Calculated properties

PBE+D3(BJ) run on LiH2N (P42/ncm) finished: total energy with respect to the I-4 structure = 23.03 meV/atom
PBEsol+D3 run on defect stannite ZnIn2Se4 finished: total energy with respect to the I-4 structure = 4.64 meV/atom
PBEsol+D3 run on ZnGa2S4 (No. 166) (remark: doubtful: it includes the strain energy of another functional's geometry) finished: total energy with respect to the I-4 structure = 69.95 meV/atom